{"formula": "bare bixbyite In2O3(111)", "case": "reaction HfCl4 → HfCl3* + Cl* (dissociative adsorption), 1.78 nm² cell", "xc": "ωB97M-V//r²SCAN+rVV10", "remark": "r2SCAN+rVV10 missed its lab check on barriers; a lower path may exist; other bonds change too", "activation energy from the start of the reaction path [eV]": 0.23, "apparent activation energy (TS relative to the separated reactants) [eV]": -2.79, "backward reaction barrier [eV]": 0.21}
{"formula": "amorphous SiO2 surface bearing 4.1 Si-CH3 groups per square nanometer", "case": "etch step (*O)3Si(CH3) + HF(g) → (*O)2SiF(CH3) + *OH (HF breaking the Si-O back bond), at the Si that starts bonded to O at 1.62, O at 1.64, O at 1.67 and C at 1.85 Å, whose 1.62 Å bond breaks, 1.45 nm² cell", "xc": "r²SCAN+rVV10", "remark": "this method missed its lab check on barriers; may include the release of crowding strain; one patch of a glass that a learned potential made; one site of one small amorphous model", "activation energy from the adsorbed state [eV]": 1.10, "E(TS) − E(separated reactants) [eV]": 0.68, "ΔE‡_rev [eV]": 0.88}
{"formula": "Cl-covered Si(001)-2×1", "case": "reaction GeH4(g) + Cl* → GeH3* + HCl(g) (exchange with a surface group; the two bonds swap partners) at a surface Si atom, 2.36 nm² cell", "xc": "RPBE//r²SCAN+rVV10", "remark": "not checked against measurements", "activation energy from the adsorbed state [eV]": 2.49, "apparent activation energy (TS relative to the separated reactants) [eV]": 2.57, "E_a,rev (from adsorbed products) [eV]": 1.07}
{"formula": "amorphous Si3N4 film surface with NH2 and NH site densities of 4.3 and 4.3 nm⁻², respectively", "case": "reaction N-H* + Ru(EtCp)(dmpd) → N-Ru(dmpd)* + EtCpH (Ru(EtCp)(dmpd) = (2,4-dimethylpentadienyl)(ethylcyclopentadienyl)ruthenium) at a full inhibitor layer of acetylacetone (enol) (bound by Hacac + NH2* → C5H7O2* + NH3; 3.4 per nm²), less one molecule per cell,, 1.16 nm² cell", "xc": "rev-vdW-DF2//r²SCAN+rVV10", "remark": "not checked against measurements; a spectator ligand has slipped on or left its metal; crowded by its periodic images; its edge-sharing tetrahedra may be unusually reactive; one patch of a glass that a learned potential made; the slab has a lower form", "activation barrier from the adsorbed state [eV]": 3.50}
{"formula": "bare TiN(100) surface", "case": "reaction [C4H9O3P]H* + MoCl5 → [C4H9O3P]MoCl4* + HCl at a full inhibitor layer of butylphosphonic acid (bound by BuPO3H2 → PC4H10O3* + ½ H2; 5.6 per nm²), 1.78 nm² cell", "xc": "optB88-vdW//r²SCAN+rVV10", "remark": "not checked against measurements; from a constrained structure, not a true saddle; the adsorbed precursor is ionized, so this holds only at about one per cell", "activation barrier from the adsorbed state [eV]": 6.40}
{"formula": "bare Cu(111) surface", "case": "reaction [C6H8]H* + RuO4 → [C6H8]ORuO2(OH)* at a full inhibitor layer of 1-hexyne (bound by BuCCH → C6H9* + ½ H2; 6.1 per nm²), 1.48 nm² cell", "xc": "rev-vdW-DF2//r²SCAN+rVV10", "remark": "not checked against measurements; an unconfirmed saddle; the adsorbed precursor is ionized, so this holds only at about one per cell", "activation barrier from the adsorbed state [eV]": 1.29}
{"formula": "amorphous HfO2 with 6.7×10¹⁴ OH/cm²", "case": "reaction Ru(dmbd)(CO)3 → Ru(dmbd)(CO)2* + CO (Ru(dmbd)(CO)3 = tricarbonyl(2,3-dimethylbutadiene)ruthenium), 1.19 nm² cell", "xc": "rev-vdW-DF2//r²SCAN+rVV10", "remark": "r2SCAN+rVV10 missed its lab check on barriers; one patch of a glass that a learned potential made; other bonds change too; the saddle may be that of another motion", "activation barrier from the adsorbed state [eV]": 1.79, "apparent barrier (transition state vs. separated reactants) [eV]": 0.93}
{"formula": "bare Pt(111)", "case": "reaction Mo(cht)(CO)3 → Mo(cht)(CO)2* + CO* (Mo(cht)(CO)3 = tricarbonyl(cycloheptatriene)molybdenum), 1.07 nm² cell", "xc": "r²SCAN+rVV10", "remark": "this method missed its lab check on barriers; a lower, reacted state exists; crowded by its periodic images; its electronic state is in doubt; the adsorbed molecule has a nearly broken bond", "activation barrier from the adsorbed state [eV]": 0.61}
{"formula": "hydroxylated monoclinic ZrO2(-111), with 4.5 bridging OH per nm²", "case": "reaction Ru(PhEt)(Et-chd) → Ru(PhEt)* + Et-chd (Ru(PhEt)(Et-chd) = (1-ethyl-1,4-cyclohexadiene)(ethylbenzene)ruthenium), 1.33 nm² cell", "xc": "ωB97M-V//r²SCAN+rVV10", "remark": "r2SCAN+rVV10 missed its lab check on barriers; a lower path may exist; a structure isn't fully relaxed", "activation barrier from the adsorbed state [eV]": 2.01, "apparent barrier (transition state vs. separated reactants) [eV]": 0.78}
{"formula": "hydroxylated anatase-phase TiO2 (001), terminal OH site density 4.7 per nm²", "case": "reaction O-H* + HfCl4 → O-HfCl3* + HCl (first ligand exchange), 1.28 nm² cell", "xc": "HSE06-D3(BJ)//r²SCAN+rVV10", "remark": "r2SCAN+rVV10 missed its lab check on barriers; a lower path may exist", "activation energy from the adsorbed state [eV]": 0.73, "apparent activation energy (TS relative to the separated reactants) [eV]": -0.82, "E_a,rev (from adsorbed products) [eV]": 0.47, "overall energy barrier including desorption (largest rise from any state to a later one) [eV]": 0.73}
{"formula": "otherwise Cl-covered Si(001)-2×1", "case": "reaction Br* + H* → HBr(g) (recombinative desorption) at the two atoms of one dimer (Ge-Br and Ge-H), 2.36 nm² cell", "xc": "HSE06-D3(BJ)//r²SCAN+rVV10", "remark": "r2SCAN+rVV10 missed its lab check on barriers", "activation energy E_a [eV]": 1.73, "activation barrier for the reverse reaction, starting from the adsorbed products [eV]": 0.15, "overall energy barrier including desorption (largest rise from any state to a subsequent one) [eV]": 2.32}
{"formula": "otherwise H-covered Ge0.875Sn0.125(001)-2×1, strained to the lattice of Ge (−1.9%)", "case": "reaction SiHCl3(g) → SiHCl2* + Cl* (dissociative adsorption) at the two atoms of one dimer (bare Ge and bare Ge), 2.56 nm² cell", "xc": "RPBE//r²SCAN+rVV10", "remark": "r2SCAN+rVV10 missed its lab check on barriers; a barrierless path may exist; one random arrangement of the alloy", "activation energy from the adsorbed state [eV]": 0.59, "apparent activation energy (TS relative to the separated reactants) [eV]": 0.77, "backward reaction barrier [eV]": 1.36, "E_a,overall (largest energy increase from any state to a later one) [eV]": 0.77}
{"formula": "W(110) with 3.5×10¹⁴ cm⁻² F adsorbed on the terrace", "case": "etch step *WF3 + *F → WF4(g) (the W is an adatom, and takes F from the terrace), 1.13 nm² cell", "xc": "RPBE//r²SCAN+rVV10", "remark": "not checked against measurements", "barrier height [eV]": 0.98, "reverse activation barrier relative to the adsorbed products [eV]": 0.78}
{"formula": "slab of Ge(111) whose top-layer atoms are each capped with one H", "case": "etch step (*Ge)3GeF + HCl(g) → (*Ge)2GeClF + *GeH (HCl breaking the Ge-Ge back bond), 1.25 nm² cell", "xc": "HSE06-D3(BJ)//r²SCAN+rVV10 with a ωB97M-V cluster correction", "remark": "r2SCAN+rVV10 missed its lab check on barriers", "activation energy from the adsorbed state [eV]": 2.20, "E(TS) − E(separated reactants) [eV]": 1.89, "ΔE‡_rev [eV]": 1.72}
{"formula": "otherwise H-covered GaN(0001)", "case": "reaction NH2* + H* → NH3(g) (recombinative desorption) at two neighbouring top atoms (Al-NH2 and Ga-H), H on three top atoms in four, 1.05 nm² cell", "xc": "RPBE//r²SCAN+rVV10", "remark": "r2SCAN+rVV10 missed its lab check on barriers", "forward activation energy [eV]": 1.25, "E_a,rev (from adsorbed products) [eV]": 0.47, "overall energy barrier including desorption (largest rise from any state to a later one) [eV]": 2.26}
{"formula": "bare Mo(110) surface", "case": "reaction HexSH → C6H13* + S* + H* (in which further bonds part too; HexSH = hexanethiol), 1.12 nm² cell", "xc": "rev-vdW-DF2//r²SCAN+rVV10", "remark": "r2SCAN+rVV10 missed its lab check on barriers; crowded by its periodic images", "activation barrier from the adsorbed state [eV]": 0.74, "apparent barrier (transition state vs. separated reactants) [eV]": -1.29}
{"formula": "pristine GaAs(001) c(4×4)β", "case": "reaction HCl(g) → Cl* + H* (dissociative adsorption) at the two atoms of one dimer (bare As and bare As), the dimer is the middle one of its block, 1.28 nm² cell", "xc": "r²SCAN+rVV10", "remark": "this method missed its lab check on barriers", "activation energy from the adsorbed state [eV]": 0.89, "apparent activation energy (TS relative to the separated reactants) [eV]": 0.69, "backward reaction barrier [eV]": 0.17, "E_a,overall (largest energy increase from any state to a later one) [eV]": 0.89}
{"formula": "H-covered Ge(001)-2×1, with one C atom as the first atom's partner in its dimer", "case": "reaction H* + H* → H2(g) (recombinative desorption) at neighbouring atoms of two dimers in one row (Ge-H and Ge-H), 2.56 nm² cell", "xc": "HSE06-D3(BJ)//r²SCAN+rVV10 with a ωB97M-V cluster correction", "remark": "r2SCAN+rVV10 missed its lab check on barriers", "forward activation energy [eV]": 2.25, "E_a,rev (from adsorbed products) [eV]": 0.56}
{"formula": "hydrogenated amorphous silicon carbonitride (SiCN:H) with 39% H (modelled as Si36N22C28H54)", "case": "reaction Si-CH3 + HF → Si-F + CH4 of one molecule with one Si-CH3 bond, at the bond with the lowest transition state found", "xc": "PBE0-D3(BJ) on r²SCAN+rVV10 geometries", "remark": "barely checked against measurements; the glass is a bond-switching model; probably about 0.2 eV too low, to judge by coupled cluster on molecules", "barrier height from the molecule's lowest-energy configuration adjacent to the bond [eV]": 1.85}
{"formula": "clean AlN(10-10)", "case": "reaction NH3(g) → NH2* + H* (dissociative adsorption; NH2 goes to the Al atom and H to the N atom) at two bonded surface atoms (bare Al and bare N), 1.23 nm² cell", "xc": "ωB97M-V//r²SCAN+rVV10", "remark": "r2SCAN+rVV10 missed its lab check on barriers", "activation energy from the adsorbed state [eV]": 0.87, "apparent activation energy (TS relative to the separated reactants) [eV]": -1.03, "backward reaction barrier [eV]": 1.50}
{"formula": "Re(0001) with 3.8×10¹⁴ cm⁻² F adsorbed on the terrace", "case": "etch step *ReO3 + *F → ReO3F(g) (the Re is an adatom, and takes F from the terrace), 1.05 nm² cell", "xc": "rev-vdW-DF2//r²SCAN+rVV10", "remark": "not checked against measurements; a higher saddle may lie on the way; the products lie above the transition state; the saddle covers only part of the step", "barrier height [eV]": 0.45, "overall barrier including desorption (largest rise from any state to a later one) [eV]": 2.98}
{"formula": "otherwise H-passivated 4H-SiC(0001) surface with bilayer-high steps", "case": "reaction C3H8(g) → CH(CH3)2* + H* (dissociative adsorption) at two neighbouring atoms of a step's edge (bare C and bare C), 2.62 nm² cell", "xc": "RPBE//r²SCAN+rVV10", "remark": "r2SCAN+rVV10 missed its lab check on barriers; a spin crossing wasn't calculated", "activation energy from the adsorbed state [eV]": 0.88, "apparent activation energy (TS relative to the separated reactants) [eV]": 1.03, "backward reaction barrier [eV]": 2.10, "E_a,overall (largest energy increase from any state to a later one) [eV]": 1.03}
{"formula": "bare α-MoO3(010)", "case": "ligand transfer O* + Htfac → O-H* + tfac* (tfac = trifluoroacetylacetonate), which hands tfac to a top Mo atom (originally bonded to 6 O), 1.29 nm² cell", "xc": "r²SCAN+rVV10", "remark": "not checked against measurements; a lower path may exist; the slab may be too thin", "activation energy from the adsorbed state [eV]": 1.37, "energy of the transition state relative to the isolated reactants [eV]": 0.95, "backward reaction barrier [eV]": 0.82, "E_a,overall (largest rise from any state to a later one) [eV]": 1.37}